DFT-r2SCAN run on a-InGaZnO4, In atom (bonded to 6 O; 3.08 Å from the defect) at interstitial H (charge +1; as a hydroxyl; nearest metals Ga at 2.4 Å, Zn at 2.5 Å, Zn at 2.7 Å, Zn at 2.8 Å and Ga at 2.9 Å) (remark: such values missed their lab check, which had only other elements; a learned potential made the glass; includes a lasting rearrangement of the glass) finished: ¹¹⁵In NMR quadrupolar coupling parameter C_Q = -76 MHz, electric field gradient asymmetry parameter = 0.80
PBE0-D3(BJ)//ωB97X-D3(BJ) run on gas-phase DI channel e⁻ + InBr3(CO) → 2e⁻ + InBr2(CO)⁺ + Br (remark: not checked against measurements) finished: thermochemical threshold Eth(0 K) = 10.69 eV